DFT results

formula & symmetry & system & theory & number of unpaired electrons in the 0 charge state & number of unpaired electrons in the -1 charge state \\
\hline
SrNiF6 & R-3m & Li on Sr's site & r2SCAN with HSE06 band edges & 1 & 0.00 \\